Calculations on an O vacancy decorated with 2 H atoms in the interfacial region of orthorhombic Hf₀.₅Zr₀.₅O₂(100) on amorphous SiO₂ (1.8 Å into the orthorhombic Hf0.5Zr0.5O2 from interface 1) with HSE06 (remark: one site in one model; not checked against measurements) yield a binding energy (positive if bound) relative to 2 separate atoms of interstitial H 6.2 Å into the orthorhombic Hf0.5Zr0.5O2 (Fermi level at the CBM of orthorhombic Hf0.5Zr0.5O2) of 0.33 eV.